Simulation summary

- β-Si3N4(0001) surface with 6.0 F and 6.0 NH per nm², N atom (in C2H6N; bonded to 2 C, and to Si of the surface) of reacted Zr(NMe2)4 (split into C6H18FN3Zr (with F from the slab, with no bond to the surface) and C2H6N (on Si)), adsorbed at a surface density of 0.67 × 10¹⁴ per cm²: r²SCAN on r²SCAN+rVV10 geometries (remark: other products may be lower) Bader charge of N (ground state) -1.58 e, Bader charge of N (with the core hole, counting its charge) -1.34 e, adsorbate's gain of Bader electrons with the core hole (which overstates the charge transfer) 0.18
- rutile O2Sn, Rh_Sn, charge +1, spin 1, about D2h symmetry, nucleus: O with 1 Rh at 1.95 Å and 2 Sn at 2.14 Å, 1.95 Å from the atom with the most spin, mean of 2 alike: PBEsol on HSE06 geometries isotropic ¹⁷O hyperfine coupling a -2.30 MHz, axial ¹⁷O hyperfine coupling b (A∥ = a + 2b) -9.32 MHz, net spin on the atom (in its Voronoi cell) 0.159 electrons
- hydroxylated α-Al2O3(0001) with 15.3 bridging OH/nm², reaction O-H* + (O)2MoCl3* → (O)3MoCl2* + HCl (later ligand exchange; following O-H* + MoCl5 → O-MoCl4* + HCl and then O-H* + O-MoCl4* → (O)2MoCl3* + HCl; the grafted Mo is bonded to two O and one OH of the surface), 1.37 nm² simulation cell: rev-vdW-DF2//r²SCAN+rVV10 (remark: not checked against measurements) reaction energy (to the separated products) 1.01 eV, reaction energy (to the separated products, at the best site found) 0.92 eV, reaction energy (to the adsorbed products, before desorption) 0.52 eV, desorption energy of the gaseous product 0.49 eV
- a-Ga2O3, reaction Ga-O + HBr → Ga-Br + H-O of one molecule with one Ga-O bond, product structure, from one representative bond of length 2.01 Å between the attacked Ga (bound to 6 O) and the departing O (bound to 3 Ga, at 112° and 136° to the bond): r²SCAN+rVV10 (remark: a learned potential made the glass; other bonds change too; the molecule falls apart with no barrier) distance from the attacked Ga to the leaving O 2.75 Å, distance from the attacked Ga to the molecule's Br 2.41 Å, distance from the molecule's Br to the transferred H 3.88 Å, distance from the leaving O to the transferred H 0.98 Å
- silicon dangling bond with C_2O back-bonds near the interface of a SiO2 layer on 3C-SiC(001), 0.7 Å into the 3C-SiC from interface 1, total charge 0, reaction: Si• + H2 → Si-H + H: RPBE (remark: one path at one site in one model; the end is hardly a minimum; the same calculation in HSE06 missed its lab check) reverse barrier 0.01 eV, reaction energy (final less initial state) 0.84 eV
- ceria (CeO2), Pt_Ce: r²SCAN with HSE06 band edges (remark: spin-orbit coupling matters here, and is left out; less sure for a partly filled d or f shell; r2SCAN misplaces the host's 4f levels; the host's gap may be too narrow) transition level above valence band (+3/+2) 1.00 eV, transition level below conduction band (+3/+2) 2.63 eV, transition level above valence band (+2/0) 1.21 eV, transition level below conduction band (+2/0) 2.42 eV, transition level above valence band (0/-2) 2.06 eV, transition level below conduction band (0/-2) 1.57 eV
- Si0.5Ge0.5(100)-(2×1), with one H on each dimer atom, band of the antisymmetric Hf-N stretch of N bonded to two C and Hf (mixed with the rock of CH3 bonded to C; one mode per cell) at the reacting site after the step Si-H* + Hf(NEtMe)4 → Si-Hf(NEtMe)3* + HNEtMe, 1.2 nm² cell: GGA-PBEsol (remark: not checked against measurements; one random arrangement of the alloy; the product may have lower forms; rough, from few k-points) infrared intensity (per cell, summed over both in-plane directions) 2.2 km/mol
- a 4-layer stack of GaS in AbbA CaaC AccA CbbC stacking, sites lettered from the bottom, anions in capitals: rev-vdW-DF2 with spin-orbit coupling (remark: not checked against measurements) valence band maximum relative to the vacuum above (at 0.07 of the way from Γ to K) -5.925 eV, share of the valence band maximum on layer 1 from the bottom 14 %, share of the valence band maximum on layer 2 from the bottom 36 %, share of the valence band maximum on layer 3 from the bottom 36 %, share of the valence band maximum on layer 4 from the bottom 14 %, conduction band minimum relative to the vacuum above (at Γ) -4.180 eV
- the reaction Si3H8* → SiH3SiH2SiH2* + H* on Si-terminated C54-TiSi2(111) precovered with 10.3 CH3 per nm², 1.36 nm² cell: rev-vdW-DF2 (remark: the layer has a lower arrangement that the search missed; the surface itself rearranges; the layer rearranges into a lower form than its reference; may include a further rebuilding of the surface; the barrier may be too low, as DFT didn't follow the whole path) Si-H distance in the transition state (breaking bond) 2.40 Å, magnitude of the transition state's imaginary frequency (rigid slab) 538 cm-1, net Bader charge on the adsorbate in the transition state -0.75 e, zero-point correction to the forward barrier -0.08 eV
- baddeleyite-type HfO2, Nb_Hf–Sc_Hf, ground-state structure at each charge state q: HSEsol (remark: the supercell may bias an open shell's anisotropy; not checked against measurements) lowest principal value of the elastic dipole (positive if it expands the crystal) (charge -1, Fermi level at the valence band top) -4.6 eV, middle principal value of the elastic dipole (positive if it expands the crystal) (charge -1, Fermi level at the valence band top) -1.4 eV, highest principal value of the elastic dipole (positive if it expands the crystal) (charge -1, Fermi level at the valence band top) 2.9 eV
- N at a subsurface interstitial site of Rh(100), least strongly bound atom of the N adlayer (5.2 nm⁻², 3 per cell), lowest-energy site at a depth of up to 2.15 Å, other adatoms remaining on the surface: rev-vdW-DF2 (remark: this method missed its lab check on pure metals) energy relative to N on the surface 1.37 eV
- ZrO2(-111) (monoclinic, fluorinated surface, 18.0 F/nm²), ligand transfer F* + BCl3 → Cl* + BFCl2, which hands Cl to a top Zr atom (originally bonded to 5 F and 3 O; already with 1 Cl in place of as many F), in-plane supercell area: 1.33 nm2: r²SCAN+rVV10 (remark: the starting surface has a lower form; the surface is metastable, as it has a lower form) Cl-Zr distance at the transition state (a bond that the reaction forms) 2.59 Å, B-F distance at the transition state (a bond that the reaction forms) 1.46 Å, B-Cl distance at the transition state (a bond that the reaction breaks) 2.04 Å, lower bound on the transition state's imaginary frequency 52 cm-1
- clean Ir(111), ordered monolayer of the amine C10H6F17N (R-NH2 → RNH2*, R = 1H,1H,2H,2H-perfluorodecyl), grafting density 2.24 molecules/nm², 1 per simulation cell: r²SCAN+rVV10 on rev-vdW-DF2 geometries (remark: this kind of calculation missed its lab check; such changes were mostly too negative) change in work function on coating -1.38 eV
- VN (space group P-6m2), Ag migration by the vacancy mechanism, on N's site, paired with a vacancy of N: r2SCAN meta-GGA (remark: not checked against measurements; the host rearranges differently round the pair and the lone vacancy) solute-vacancy binding energy (positive if they attract) 0.99 eV
- gas-phase ligand-exchange reaction MoI4 + SiH2Cl2 → MoHI3 + SiHCl2I: PW6B95-D3(BJ)//ωB97X-D3(BJ) (remark: not checked against measurements) reaction enthalpy at 298 K 61.7 kJ/mol
- gas-phase ligand-exchange reaction Ga(CH3)3 + GeH4 → GaH(CH3)2 + GeH3CH3: ωB97X-D3(BJ) reaction entropy at 298 K and 1 bar 12.7 J/(mol K), zero-point contribution to the reaction enthalpy 2.5 kJ/mol
- α-cristobalite SiO2(101) surface with 4.9 single silanol groups per nm², band of the O-C stretch of CH3 bonded to O (one mode per cell) at the reacting site after the step O-HfCl3* + MeOH → O-HfCl2(OMe)* + HCl (earlier: HfCl4 binds at O-H and loses Cl as HCl), slab model with a cell area of 1.6 nm²: rev-vdW-DF2 (remark: such values missed their lab check in r2SCAN+rVV10; the product may have lower forms) harmonic wavenumber 1085 cm-1
- wurtzite InN, Ta_In, charge state +2: PBEsol (partly with r²SCAN force constants) + T-matrix (remark: not checked against measurements; the defect's scattering is probably a little low; a charged defect's resonance can depend on the cell's size; from a small supercell, whose images affect the defect strongly; the host's gap nearly or wholly closes in this functional) lowest resonant phonon-scattering frequency (sharp or broad, from the scattering phase shifts) 5.5 THz
- gas-phase ligand-exchange reaction Pt(CH3)Cl(CO)2 + Al(CH3)3 → Pt(CH3)2(CO)2 + Al(CH3)2Cl: transition-state theory with Eckart tunneling on ωB97M-V//ωB97X-D3(BJ) (remark: not checked against measurements; overstated, as the saddle lies below the reactants) log10 of the reaction probability per collision (100 °C, high-pressure limit) -4.0, log10 of the reaction probability per collision (200 °C, high-pressure limit) -4.5, log10 of the reaction probability per collision (300 °C, high-pressure limit) -4.8, log10 of the reaction probability per collision (400 °C, high-pressure limit) -4.9
- Ga-Zn-O in the amorphous phase (Ga:Zn at. ratio 5:1), Zn atom (bonded to 4 O; 3.53 Å from the defect) at an O vacancy holding two H (charge 0; as two H on metals; the missing O was bonded to 3 Ga; nearest metals Ga at 1.7 Å, Ga at 1.9 Å, Ga at 2.3 Å, Ga at 3.3 Å and Ga at 3.4 Å): HSE06 on r²SCAN geometries (remark: such values missed their lab check; a learned potential made the glass) quadrupole coupling C_Q of ⁶⁷Zn 14.4 MHz
- cleavage of the Zn–Te bond by HBr in water for the Zn(OH)(H2O)2-TeH cluster model of ZnTe, 3 additional explicit water molecules, 1 M preassociated etchant, incoming ligand binds to the metal first: r²SCAN-D4/SMD//B3LYP-D4 (remark: this method missed its lab check; includes the metal's uptake of water; the metal may hold too few waters) Gibbs energy of the reactant complex relative to the separated reactants (25 °C) -56.4 kJ/mol, Gibbs energy of the first transition state relative to the separated reactants (Zn-Br forms, 25 °C) -41.9 kJ/mol, Gibbs energy of the intermediate relative to the separated reactants (with the bond whole and a new group other than water on the metal, 25 °C) -72.3 kJ/mol, Gibbs energy of the second transition state relative to the separated reactants (Zn-Te breaks, 25 °C) -22.9 kJ/mol, Gibbs energy of the product complex relative to the separated reactants (25 °C) -33.6 kJ/mol
- a-Na2Si2O5, reaction Si-O + HF → Si-F + H-O of one molecule with one Si-O bond, at one 1.57 Å bond between the attacked Si (bonded to 4 O) and the leaving O (bonded to 1 Si and 3 Na, at 94°, 99° and 127° to the bond), selected for its low transition state: r²SCAN+rVV10 (remark: not checked against measurements; a learned potential made the glass; other bonds change too; the search is unsure in glasses with a metal) energy of the molecule beside the bond before it reacts (relative to the free gas and the empty glass) -0.85 eV
- Ga adatom on a freestanding 2H-MoTe2 monolayer: dielectric-dependent range-separated hybrid r²SCAN (remark: a charge is only barely stable) most stable charge with Fermi level in mid gap 1 e, highest stable charge 1 e, lowest stable charge -1 e
- amorphous oxide with a metal composition of In:Ga:Zn = 2:1:1, In atom (neighbours O at 2.06, 2.09, 2.14, 2.16 and 2.40 Å; nearest metal Zn at 3.26 Å; 3.02 Å from the defect) at interstitial H (charge +1; as a hydroxyl; nearest metals Zn at 2.6 Å, In at 2.7 Å, In at 3.0 Å, In at 3.0 Å and In at 3.0 Å): r2SCAN meta-GGA (remark: not checked against measurements; a learned potential made the glass; includes a lasting rearrangement of the glass; without the cell's charged background, about 0.2 eV higher per unit of positive charge; with the core hole its sign may differ) initial-state In 1s binding-energy shift (relative to its element's mean in the defect-free film) 0.12 eV, initial-state In 1s binding-energy shift (relative to the same atom without the defect) 0.37 eV